crystal  system  functional  remark  result
H-covered AlN(0001)  reaction CH3(g) + H* → CH4(g) (abstraction by a radical) at a surface Al atom, H on three top atoms in four, 1.00 nm² cell  r2SCAN+rVV10  -  Bader charge of the reacting Al atom at the transition state 2.43 e; Bader charge of the reacting H atom at the transition state -0.45 e; Bader charge of the reacting C atom at the transition state -0.55 e
amorphous Al2O3 surface with an OH density of 7.2 nm⁻²  reaction [CH3O3S]* + MoO2Cl2 → Cl* + [CH3O3S]MoO2Cl at a full inhibitor layer of methanesulfonic acid (bound by MeSO3H + OH* → CH3SO3* + H2O; 3.6 per nm²), less one molecule per cell,, 1.11 nm² cell  r2SCAN+rVV10  one patch of a glass that a learned potential made; the slab has a lower form  Bader charge of the reacting Al atom at the transition state 2.57 e; Bader charge of the reacting O atom at the transition state -1.40 e; Bader charge of the reacting Mo atom at the transition state 2.53 e; Bader charge of the reacting Cl atom at the transition state -0.69 e
hydroxylated (101) surface of α-cristobalite SiO2, 4.9 OH nm⁻², all single silanols  reaction O-AlEt2* → O-AlHEt* + CH2=CH2 (β-hydride elimination; following O-H* + AlEt3 → O-AlEt2* + C2H6; the grafted Al is bonded to one O and one OH of the surface), 1.63 nm² cell  r2SCAN+rVV10  -  Bader charge of the reacting Al atom at the transition state 2.42 e; Bader charge of the reacting H atom at the transition state -0.54 e